DFT results

PET-MAD-S 1.6 (machine-learned potential) run on SnGeSb2Te5(010) (Cm, #8), 6.2 Å film finished: surface energy γ = 0.09 J/m^2
GFN1-xTB (tight binding) run on ordered Ge0.375Si0.625 (R3m, #160) finished: computed largest energy gap near the Fermi level = 0.394 eV, computed E_gap (HOMO-LUMO) = 0.394 eV
LDA run on Na2PtC2 (P-3m1) finished: computed min. direct gap = 0.298 eV
LDA run on TaSTe (R3m, #160), ultrathin sheet, 2 layers (remark: doubtful) finished: electron work function = 5.14 eV